Calculated properties

* InAs (F-43m) with Zn on 3.7% of the In sites (6.6×10²⁰ cm⁻³), periodic array of neutral dopants, at the undoped r2SCAN+rVV10 lattice, no spin-orbit coupling: HSE06 on r2SCAN geometries (remark: not checked against measurements) relative band velocity at E_F (doped/undoped, with the dopant-array band-folding correction) 1, unfolded-band spectral weight at k_F 99 %, zinc admixture in the band at the Fermi energy 1.4 %, wavefunction weight of the undoped band on the replaced atom at k_F 1.0 %
* F/α-cristobalite SiO2(101) at a coverage of 4.9 nm⁻², etch step (*O)2SiF2 + HF(g) + HF(g) → (*O)SiF3 + *OH + HF(g) (HF breaking the Si-O back bond, with a second HF as the proton's relay; once the site has reacted with 1 HF), A_cell = 1.63 nm²: rev-vdW-DF2//r2SCAN+rVV10 (remark: r2SCAN+rVV10 missed its lab check on barriers) E_act (adsorbed reactants → TS) 0.82 eV, E(TS) − E(separated reactants) 0.22 eV, ΔE‡_rev (adsorbed products → TS) 0.65 eV
* wurtzite-type GaN with ytterbium substituted on 25% of the cation sites, stress-free, Ga36Yb12N48 SQS supercell, one configuration, monodomain: r²SCAN (remark: the same calculation in r2SCAN+rVV10 missed its lab check) piezoelectric modulus d33 9.8 pm/V, piezoelectric modulus d31 -4.2 pm/V, piezoelectric modulus d15 -3.8 pm/V, clamped-film piezoelectric coefficient d33,f along c 6.00 pm/V
* AlN(10-10) slab with each top Al terminated by a single NH2 and each top N by a single H, Cl atom (in ClMoO2; bonded to Mo) of the adsorbed product of the step N-H* + MoO2Cl2 → N-MoO2Cl* + HCl, coverage = 1.08/nm2: PBEsol ΔSCF on r2SCAN+rVV10 geometries (remark: its lab check passed, but had no case like this; the product may have lower forms) binding energy E_b of the chlorine 2p3/2 level with respect to the vacuum level of the surface without adsorbates (calibrated to one measured line) 202.60 eV
* gaseous 1,3-C4H6, name: 1,3-butadiene: CCSD(T)//ωB97X-D3(BJ) vertical ionization potential 9.28 eV, IE_ad 9.03 eV
* reduced-density amorphous InGaZnO4 (ρ = 5.53 g cm⁻³), Ga atom (bonded to 4 O at 1.84 to 1.86 Å), sample 4, generated by quenching, no defect introduced: r2SCAN with semicore states (remark: such values missed their lab check; a learned potential made the glass) ⁷¹Ga C_Q 8.8 MHz
* TiN(111) capped by 1 ML O in the next-layer N positions, with one in three O bearing H, MoO2Cl2 adsorbed on a full inhibitor layer of trimethoxy(propyl)silane (bound by Si(nPr)(OMe)3 + H* → SiC5H13O2* + CH4O; 1.8 per nm²), in-plane cell area 1.62 nm²: optB88-vdW//r2SCAN+rVV10 (remark: not checked against measurements; the adsorbed precursor is ionized, so this holds only at about one per cell) non-dissociative adsorption energy (negative if bound) -0.94 eV
* gas-phase reaction Al(N(CH3)2)2(EtCp) → Al(N(CH3)2)2 + EtCp: a collision-limit estimate on ωB97M-V//PBE0-D3(BJ) with Lindemann falloff (remark: not checked against measurements) log10 of an upper bound on the rate constant in s⁻¹ at 300 °C, in 100 Pa of N2 -9.3
* Ru(EtCp)(dmpd) adsorbed on Ru(0001) precovered with 1.3 dmpd per nm², 1.59 nm² cell, dmpd: 2,4-dimethylpentadienyl: r2SCAN+rVV10//rev-vdW-DF2 (remark: the same calculation in rev-vdW-DF2 missed its lab check on clean surfaces; it binds differently on the clean surface) ΔE_ads relative to the clean surface (positive = weaker adsorption) 0.45 eV
* one HCl molecule on free-standing monolayer h-BN with a ten-atom hole (two fused rings) whose 8 rim atoms each carry one H, the relaxed defect's two sides differ, and one is called the upper, in its physisorption well on the upper side: r2SCAN+rVV10 height of its centre of mass above the sheet's mid-plane 2.55 Å, in-plane distance from the molecule's centre of mass to the defect centre 1.91 angstrom, angle between the line from the molecule's Cl to its H and the normal that points away from the sheet 142 degrees, Bader charge of the molecule -0.05 e, closest H(molecule)···N(sheet) contact 2.01 angstrom, Cl-H bond length in the molecule 1.302 Å
* bare tungsten(110), reaction Ru(EtCp)2 → C14H17Ru* + H* (by C-H scission; Ru(EtCp)2 = bis(ethylcyclopentadienyl)ruthenium) at a full inhibitor layer of pyridine (bound by pyridine → C5H4N* + ½ H2; 4.7 per nm²), less one molecule per cell,, 10 Pa gas pressure, 1.48 nm² cell: transition-state theory on optB88-vdW//r2SCAN+rVV10 (remark: not checked against measurements; assumes that the H is carried off; the inhibitors move aside, over an unknown barrier; with estimated vibrations) log₁₀ of the net reaction rate per surface site (s⁻¹) at 150 °C, side reactions ignored -1.8, log₁₀ of the net reaction rate per surface site (s⁻¹) at 250 °C, side reactions ignored -1.8, log₁₀ of the net reaction rate per surface site (s⁻¹) at 350 °C, side reactions ignored -1.8
* the aqueous half-reaction [Ir(OH)3(H2O)3]⁺ + e⁻ ⇌ [Ir(OH)3(H2O)3]: PBE0-D3(BJ)/SMD//B3LYP-D4 with no outer waters and a literature proton hydration energy (remark: the same calculation in ωB97M-V/SMD missed its lab check; the method's mean absolute error on like measurements is 0.38 V) standard electrode potential vs SHE 0.41 V
* gaseous BiH2⁻, singlet, anion of: bismuth dihydride: ωB97X-D3(BJ) energy of zero-point vibrations 0.263 eV
* the gas-phase reaction Ru(CO)3 → Ru(CO)2 + CO: ωB97M(2)//PBE0-D3(BJ) (remark: this method missed its lab check; a ground state's spin is unsure) bond dissociation energy at 298 K (as an enthalpy) 161.4 kJ/mol
* Si2H6* dissociation to 2 SiH3* on Mo(110) pre-covered with 3.6 Br atoms/nm², slab cell with a surface area of 1.12 nm²: r2SCAN+rVV10//rev-vdW-DF2 (remark: the same calculation in rev-vdW-DF2 missed its lab check on clean surfaces' barriers; an adsorbed state may be short-lived; only an estimate, as no saddle converged; further bonds break past the saddle; the top lies below the separated reactants or products) reverse barrier referenced to the products adsorbed separately 2.44 eV
* dissociative electron ionisation of an isolated ScF molecule (products: Sc, F⁺, 2 e⁻): ωB97M-V//ωB97X-D3(BJ) (remark: not checked against measurements; spin-contaminated) thermodynamic energy threshold E_thr at 0 K 23.53 eV